Simulation summary

LDA on PBEsol geometries gives randomly placed S atoms on C sites in TaC in Fm-3m (12.0 per 100 lattice sites, or 24% of the C sites) a N(EF) of 0.36 states/(eV atom). r2SCAN predicts that an In atom (bonded to 6 O; 3.56 Å from the defect) at an O vacancy (charge 0; the missing O was bonded to 1 In, 1 Ga and 2 Zn; nearest metals In at 1.7 Å, Ga at 1.7 Å, Zn at 2.4 Å, Zn at 2.8 Å and In at 3.6 Å) in amorphous-phase InGaZnO4 (remark: such values missed their lab check, which had only other elements; a learned potential made the glass) has an indium-115 quadrupolar coupling C_Q of -138 MHz and a quadrupolar asymmetry of 0.74. RPBE//r2SCAN+rVV10 predicts that the etch step (*O)Si(OH)3 + HCOOH(g) → *OH + Si(OCHO)(OH)3(g) (HCOOH breaking the last Si-O back bond; once the site has reacted with 2 H2O) on α-cristobalite SiO2 cut along the (101) plane and hydroxylated to 4.9 Q³ Si–OH groups per nm² (computational cell spanning 1.63 nm² in the surface plane) (remark: r2SCAN+rVV10 missed its lab check on barriers) has an activation energy Ea with respect to the adsorbed reactant state of 2.38 eV, a ΔE‡ measured from the separated reactants of 2.03 eV, an Ea,rev (from adsorbed products) of 2.17 eV and a ΔE_overall (maximum of later-state minus earlier-state energy, incl. desorption) of 2.38 eV. HSE06 predicts that an O vacancy with 2 N in place of 2 O beside it near the interface of amorphous Al2O3 on amorphous InGaZnO4 (d_int = 5.1 Å (in a-Al2O3, from interface #1)) (remark: one site in one model; the defect moves or rebonds away from this site) has a total spin magnetisation in charge state +1 of 1 Bohr magnetons and a maximum on-site spin moment from Hirshfeld partitioning, on N, charge state +1 of 0.71 Bohr magnetons. a collision-limit estimate on CCSD(T)//PBE0-D3(BJ) gives the gas-phase reaction AuMe3(OH2) → AuMe3 + H2O (remark: not checked against measurements) a maximum possible log10 k∞ at 200 °C, k∞ in s⁻¹ of 10.6, a maximum possible log10 k∞ at 300 °C, k∞ in s⁻¹ of 11.6 and a maximum possible log10 k∞ at 400 °C, k∞ in s⁻¹ of 12.4. r2SCAN on r2SCAN+rVV10 geometries predicts that a Cl atom (in BCl2; bonded to B; one of 2 alike) of reacted BCl3 (split into BCl2 (on Ge) and Cl (on Ge)) on bare Ge(100) slab with p(2×2) dimer buckling (areal coverage of 0.78 per square nanometer) (remark: other products may be lower) has an initial-state Bader charge of Cl (no core hole) of -0.70 e. PBEsol ΔSCF on r2SCAN+rVV10 geometries gives an O atom (bonded to Ru; one of 2 alike) of intact adsorbed RuO4 on hydroxylated m-HfO2(-111) with terminal and bridging OH coverages of 2.3 and 2.3 nm⁻² (areal coverage of 0.76 per square nanometer) (remark: not checked against measurements; less sure, as electrons probably drifted into a level that the hole pulls down) an O 1s core-electron binding energy shift (ΔCEBE) relative to O bound to Ru in an isolated RuO4 molecule of -3.19 eV. B2GP-PLYP-D3(BJ)//ωB97X-D3(BJ) predicts that the gas-phase dissociative electron attachment e⁻ + SnMeCl → SnMe⁻ + Cl (remark: not checked against measurements) has a 0 K thermochemical threshold energy of 3.13 eV. LAK predicts that Ti2AlN in P63/mmc, hexagonal (at the r2SCAN equilibrium geometry) has an average Fermi velocity of 4.54 ×10⁵ m/s. RPBE//r2SCAN+rVV10 gives the reaction O(g) → O(surface) on initially bare Cu(111), after adsorbing 9.1 O per nm² (0.66 nm² cell) (remark: r2SCAN+rVV10 missed its lab check; a rebuilt layer, which a real surface needn't reach) an average reaction energy from zero to this coverage of -4.03 eV. ωB97X-D3(BJ) gives gaseous PtO(OH)2⁻ (doublet, anion of: dihydroxooxoplatinum) a center-to-ligand d_min(Pt–O) of 1.768 Å, a center-to-ligand d_max(Pt–O) of 2.005 Å, a minimum O-Pt-O angle of 76 deg and a largest angle subtended at Pt by two O atoms of 148 deg. r2SCAN+rVV10 predicts that the initially bare GaAs(110) surface at HF coverage of 2.2 nm⁻² (simulation cell with a 1.35 nm² cross-section parallel to the surface) has a N_broken (back bonds, per cell) of 0.0. r2SCAN predicts that N trapped at a vacancy in W (tungsten) in Im-3m, cubic (N coordinated by 5 W) (remark: rough, from a coarse k-mesh) has a defect relaxation volume of -3.5 Å3. RPBE gives an N dangling bond (backed by two Si) near the interface of Si3N4 on Si(001) (1.6 Å into the amorphous Si3N4 from interface 2, total charge 0, reaction: N-H → bare N + H in a nearby bond) (remark: one path at one site in one model; not checked against measurements) a forward reaction barrier of 2.78 eV, a reverse energy barrier of 0.79 eV and a ΔE_rxn of 1.99 eV. r2SCAN+rVV10 predicts that Cu4 cluster on Al(111) (lowest in energy among the heaped or upright isomers) has a shortest Cu-Cu distance in the cluster of 2.37 Å, a shortest distance to a surface Al atom of 2.43 Å, a μ_spin(cluster), Hirshfeld of 0.0 Bohr magnetons and a cluster–substrate binding energy excluding the relaxation of the detached cluster (positive = bound) of 7.45 eV. RPBE on r2SCAN+rVV10 geometries gives a shorted capacitor of wurtzite AlN (0001) between Ta-ended TaC(111) electrodes (8 cation planes thick, rock-salt TaC strained to fit the film, abrupt single-domain model) (remark: not checked against measurements) an out-of-plane electric field E_film (negative if opposed to the polarization P) of -4.5 MV/cm. r2SCAN+rVV10 predicts that tetragonal (P42/nmc) Hf0.5Zr0.5O2 with Si on 9.38% of the cation sites (stress-free, one quasi-random Zr15Hf14Si3O64 cell) (remark: the tetragonal cell is distorted, and is tetragonal only on average) has an effective coordination number around Si of 4.0, an average length of bonds to Si of 1.666 Å, an effective coordination number around Hf of 6.2, an average length of bonds to Hf of 2.117 Å, an effective coordination number around Zr of 6.3 and an average length of bonds to Zr of 2.131 Å. ωB97M-V//r2SCAN+rVV10 gives the reaction Al(OCH3)2* + F* → Al vacancy + AlF(OCH3)2(g) at a top Al atom (originally bonded to 4 F and 2 O) on amorphous form of AlOF (surface: rebuilt, cell area: 1.39 nm²) (remark: not checked against measurements; one site of one small amorphous model) an energy to desorb the etch product of 6.28 eV. PBE0-D3(BJ)//ωB97X-D3(BJ) gives the gas-phase dissociative electron attachment e⁻ + IrMe(CO) → Ir(CO)⁻ + CH3 (remark: not checked against measurements) a 0 K thermochemical threshold energy of 1.20 eV. scalar-relativistic r2SCAN gives an isolated pair of neutral Re and Pb atoms (lowest electronic state found, positive if the Pb end is positive) a dipole moment function μ(R) at R = 1.6 Å of 0.72 D, a dipole moment function μ(R) at R = 1.8 Å of 0.18 D, a dipole moment function μ(R) at R = 2 Å of -0.74 D, a dipole moment function μ(R) at R = 2.2 Å of -1.08 D and a dipole moment function μ(R) at R = 2.4 Å of -1.14 D. r2SCAN predicts that an O atom (bonded to 1 In, 1 Ga and 1 Zn; 3.84 Å from the defect) at interstitial H (charge -1; as a hydroxyl; nearest metals Ga at 2.5 Å, Ga at 2.6 Å, Ga at 2.9 Å, Ga at 3.0 Å and Zn at 3.2 Å) in In-Ga-Zn oxide (amorphous, 1:2:1 metal atomic ratio) (remark: not checked against measurements; a learned potential made the glass; metals trap two of the electrons, and in HSE06 such forms are almost never as stable as charge +1; without the cell's charged background, about 0.2 eV higher per unit of positive charge; with the core hole its sign may differ) has an O 1s binding energy shift in the initial-state approximation, relative to the O mean in the pristine film of -0.23 eV and an initial-state ΔBE(O 1s) vs. the same atom without the defect of -0.01 eV. r2SCAN gives interstitial H near the interface of amorphous Al2O3 on β-Ga2O3(-201) (1.2 Å into the amorphous Al2O3 from interface 2, bonded to 1 O at charge +1, bonded to 1 Ga at charge -1) (remark: one site in one model; shallow levels aren't counted) a stable charge across the gap of β-Ga2O3 of 1 e. DD-RSH-CAM gives zinc replacing gallium in wurtzite gallium nitride in P63mc, hexagonal (remark: this method missed its lab check on levels) a PL band width W(300 K) for electron capture by the 0 state of 0.49 eV. r2SCAN+rVV10 gives the reaction GeH3* → GeH2* + H* (decomposition of an adsorbed fragment; the group's H moves to a surface Si atom that is three or more bonds from its site, and its Ge atom bonds to a surface Si atom that is two bonds from its site) at the two atoms of one dimer (Ge-GeH3 and Ge-H) on otherwise adsorbate-free Si(001)-(2×1) (cell cross-section 2.36 nm² parallel to the surface) (remark: a bare dimer is flat rather than buckled in some state) a zero-point energy correction to the reaction energy of 0.02 eV.